Simulation summary

Task: estimate the harmonic transition-state theory on RPBE//rev-vdW-DF2 result for the reaction Ir(EtCp)(cod)* → Ir(EtCp)* + cod* on Ir(211) precovered with 7.7 CO per nm² (1.82 nm² cell, cod: 1,5-cyclooctadiene) (remark: the path may rise further; only an estimate, as no saddle converged; may be too fast, as any rise to the separated fragments isn't counted).
Answer: log10 of the reaction probability per collision from the gas (300 °C, if the layer doesn't block it) -53.5

Q: What does harmonic transition-state theory on optB88-vdW//rev-vdW-DF2 give for the reaction Co(Me-amd)2* → Co(CH3NC(CH2)NCH3)(Me-amd)* + H* on Si-terminated CoSi2(111) precovered with 8.1 H per nm² (1.49 nm² cell, Me-amd: N,N'-dimethylacetamidinate) (remark: the same calculation in rev-vdW-DF2 missed its lab check on clean surfaces' barriers; the layer has a lower arrangement that the search missed; may be too fast, as any rise to the separated fragments isn't counted)?
A: The log10 of the reaction probability per collision from the gas (300 °C, if the layer doesn't block it) is 0.0.

Q: What does harmonic transition-state theory on RPBE//rev-vdW-DF2 give for the dissociation of adsorbed Si$_2$H$_6$ into adsorbed SiH$_3$SiH$_2$ and H on F-covered, Si-terminated tetragonal MoSi$_2$(112) (16.9 F nm⁻²) (surface cell area 1.24 nm²) (remark: the layer has a lower arrangement that the search missed; the surface itself rearranges; the layer rearranges into a higher form than its reference, and a lower one may exist; may include a further rebuilding of the surface)?
A: The log10 of the reaction probability per collision from the gas (300 °C, if the layer doesn't block it) is -21.8.

Task: estimate the harmonic transition-state theory on RPBE//rev-vdW-DF2 result for the reaction SiH2I2* → SiHI2* + H* on Si-terminated IrSi(011) (axes b < a < c) precovered with 2.5 CH2CHCH2 per nm² (surface cell area 1.57 nm²).
Answer: log10 of the reaction probability per collision from the gas (300 °C, if the layer doesn't block it) -14.8

Q: What does harmonic transition-state theory on rev-vdW-DF2 give for the loss of one H atom from adsorbed CH$_3$CH$_2$OH to the Mo(110) surface, leaving CH$_3$CH$_2$O* and H*, at a C$_6$H$_6$ precoverage of 1.7 per nm² (surface cell area 1.75 nm²) (remark: this method missed its lab check on clean surfaces' barriers; any barrier to entering the layer is left out)?
A: The log10 of the reaction probability per collision from the gas (300 °C, if the layer doesn't block it) is 0.0.

Q: What does harmonic transition-state theory on rev-vdW-DF2 give for the reaction SiH3CH3* → SiH2CH3* + H* on Si-terminated MnP-type RhSi(011) (axes b < a < c) precovered with 8.8 CH3 per nm² (surface cell area 1.58 nm²) (remark: this method missed its lab check on clean surfaces' barriers; the layer has a lower arrangement that the search missed; the barrier may be too high, as the path starts above the reactants' lowest state; counts from the reactant's rearranged layer; the top may be too high, as its layer is in a higher form than the reactant's; the search may have missed a lower arrangement of the layer)?
A: The log10 of the reaction probability per collision from the gas (300 °C, if the layer doesn't block it) is -13.8.

Task: estimate the harmonic transition-state theory on r2SCAN+rVV10//rev-vdW-DF2 result for the reaction Ru(cymene)(chd)* → Ru(cymene)* + chd* on Ru(10-15) precovered with 0.6 cymene per nm² (1.69 nm² cell, chd: 1,3-cyclohexadiene, cymene: p-cymene) (remark: the same calculation in rev-vdW-DF2 missed its lab check on clean surfaces' barriers; the barrier may be far too high, as the path may not begin at the reactant's lowest pose; the layer rearranges into a higher form than its reference, and a lower one may exist; close to its periodic image, so may depend on the cell's size; the search may have missed a lower arrangement of the layer; may be too fast, as any rise to the separated fragments isn't counted).
Answer: log10 of the reaction probability per collision from the gas (300 °C, if the layer doesn't block it) 0.0

Task: estimate the harmonic transition-state theory on RPBE//rev-vdW-DF2 result for the reaction ScCp2Cl* → Sc(cyclo[CCHCHCHCH])CpCl* + H* on Al/Sc-terminated Al3Sc(111) precovered with 6.9 CH3 per nm² (surface cell area 2.03 nm²) (remark: the barrier may be far too high, as the path may not begin at the reactant's lowest pose; the surface itself rearranges; the layer rearranges into a higher form than its reference, and a lower one may exist; may be too fast, as any rise to the separated fragments isn't counted).
Answer: log10 of the reaction probability per collision from the gas (300 °C, if the layer doesn't block it) -28.6

Q: What does harmonic transition-state theory on RPBE//rev-vdW-DF2 give for AlI$_3$(ad) → AlI$_2$(ad) + I(ad) on Al/Co-terminated CoAl(110) precovered with CO at 6.6 × 10¹⁴ cm⁻² (surface cell area 0.91 nm²) (remark: the saddle has no imaginary mode on a rigid slab; the layer rearranges into a higher form than its reference, and a lower one may exist; may be too fast, as any rise to the separated fragments isn't counted)?
A: The log10 of the reaction probability per collision from the gas (300 °C, if the layer doesn't block it) is -18.6.

Q: What does harmonic transition-state theory on RPBE//rev-vdW-DF2 give for the reaction Rh(CH2CHCHCH2)(Cp)* → Rh(CH2CHCHCH2)* + (Cp)* on Rh(111) precovered with 1.9 (Cp) per nm² (surface cell area 1.57 nm²) (remark: no saddle, as the path falls straight to the products; may be too fast, as any rise to the separated fragments isn't counted)?
A: The log10 of the reaction probability per collision from the gas (300 °C, if the layer doesn't block it) is -18.2.

Q: What does harmonic transition-state theory on RPBE//rev-vdW-DF2 give for the Si$_2$Cl$_6$* → SiCl$_2$SiCl$_3$* + Cl* step on Ni/Si-terminated NiSi(111) carrying 1.9 preadsorbed acetylacetonate (acac) ligands per nm² (1.54 nm² cell, acac: acetylacetonate) (remark: may be too fast, as any rise to the separated fragments isn't counted)?
A: The log10 of the reaction probability per collision from the gas (300 °C, if the layer doesn't block it) is -21.5.

Q: What does harmonic transition-state theory on rev-vdW-DF2 give for the reaction CoCp2* → Co(cyclo[CCHCHCHCH])(Cp)* + H* on Co/Si-terminated CoSi(100) precovered with 10.2 H per nm² (surface cell area 1.56 nm²) (remark: this method missed its lab check on clean surfaces' barriers; any barrier to entering the layer is left out; may be too fast, as any rise to the separated fragments isn't counted)?
A: The log10 of the reaction probability per collision from the gas (300 °C, if the layer doesn't block it) is 0.0.

Task: estimate the harmonic transition-state theory on RPBE//rev-vdW-DF2 result for the reaction Cu(P(CH3)3)(Cp)* → Cu(P(CH3)3)* + (Cp)* on Al-terminated θ-CuAl2(001) precovered with 21.9 Cu per nm² (1.83 nm² cell) (remark: the layer has a lower arrangement that the search missed; the saddle has no imaginary mode on a rigid slab; the layer is metastable; may be too fast, as any rise to the separated fragments isn't counted).
Answer: log10 of the reaction probability per collision from the gas (300 °C) -0.1

Task: estimate the harmonic transition-state theory on optB88-vdW//rev-vdW-DF2 result for the reaction NiCl2* → NiCl* + Cl* on Al/Ni-terminated NiAl(110) precovered with 12.8 Al per nm² (0.94 nm² cell) (remark: the same calculation in rev-vdW-DF2 missed its lab check on clean surfaces' barriers).
Answer: log10 of the reaction probability per collision from the gas (300 °C) 0.0

Task: estimate the harmonic transition-state theory on optB88-vdW//rev-vdW-DF2 result for adsorbed Al(CH$_3$)$_2$Cl splitting into adsorbed Al(CH$_3$)Cl and adsorbed CH$_3$ on the Al-terminated (100) facet of RuAl, precovered with 1.9 PF$_3$ nm⁻² (surface cell area 1.07 nm²) (remark: the same calculation in rev-vdW-DF2 missed its lab check on clean surfaces' barriers; the surface itself rearranges; may be too fast, as any rise to the separated fragments isn't counted).
Answer: log10 of the reaction probability per collision from the gas (300 °C, if the layer doesn't block it) 0.0

Task: estimate the harmonic transition-state theory on RPBE//rev-vdW-DF2 result for HF* → F* + H* on Si-terminated NbSi$_2$(10$\bar{1}$2) with 16.3 F/nm² preadsorbed (surface cell area 1.53 nm²) (remark: the layer has a lower arrangement that the search missed; the barrier may be too high, as the path starts above the reactants' lowest state; the surface itself rearranges; the layer rearranges into a higher form than its reference, and a lower one may exist; may include a further rebuilding of the surface).
Answer: log10 of the reaction probability per collision from the gas (300 °C, if the layer doesn't block it) -16.7